First-principles data

r2SCAN meta-GGA predicts that Au$_{10}$Pd$_2$Ba (Fmmm, No. 69) has an unscreened Drude plasma frequency ħω_p of 4.40 eV, a lowest principal unscreened plasma frequency of 3.82 eV, a plasmonic quality factor −ε$_1$/ε$_2$ at 633 nm of 0.31, a fraction of incident sunlight absorbed by an opaque specimen of 38 %, a light transmittance τ$_v$ of a 10 nm layer of 32 % and a width of the energy range where the principal components of Re ε differ in sign of 0.00 eV. r2SCAN meta-GGA predicts that Y$_2$Ge$_2$Bi (P4/mbm, No. 127) has an average interband ε₂ between 800 and 2500 nm of 45. r2SCAN meta-GGA gives Ba2NF (I41/amd) a volume per atom of 23.1 Å³/atom. r²SCAN shifted to the HSE06 gap gives Sn$_2$Zn$_2$Na$_3$Rb (Pm, No. 6) a refractive index n for 589 nm light polarised at 25° to the c axis of 4.45, a principal refractive index at 589 nm (11° from a) of 3.58 and a refractive index for 589 nm light polarised parallel to the b-axis of 4.19. r2SCAN meta-GGA gives InPtRhHf (F$\bar{4}$3m, No. 216) an average Bader volume of Hf of 12.7 Å³, an average Bader volume of Rh of 19.1 Å³, an average Bader volume of Pt of 21.8 Å³ and an average Bader volume of In of 15.4 Å³. r2SCAN meta-GGA predicts that In$_2$Pt$_4$ScY (P$\bar{6}$m2, No. 187) has an electron occupation of the 5s subshell per indium atom of 1.2, an occupied In 5s band centre relative to E$_F$ of -6.31 eV, an electron occupation of the 5p subshell per indium atom of 2.2 and an occupied In 5p band centre relative to E$_F$ of -3.54 eV. r2SCAN meta-GGA predicts that Ti5InSb2 (I4/mcm) has a zz component of the In electric-field-gradient tensor in its principal axis system of 3.97 ×10²¹ V/m², an In quadrupolar asymmetry parameter η$_Q$ of 0.00, an In quadrupolar coupling magnitude of 74.1 MHz, a highest-frequency In NQR line of 12.4 MHz, a zz component of the Sb electric-field-gradient tensor in its principal axis system of 13.0 ×10²¹ V/m² and a Sb quadrupolar asymmetry parameter η$_Q$ of 0.55. r2SCAN meta-GGA predicts that Al$_3$Ag$_7$Ca$_2$ (P2/m, No. 10) has an electron occupation of the 4d subshell per silver atom of 9.8, an occupied Ag 4d band centre relative to E$_F$ of -5.26 eV, an electron occupation of the 3p subshell per aluminum atom of 2.9 and an occupied Al 3p band centre relative to E$_F$ of -2.89 eV.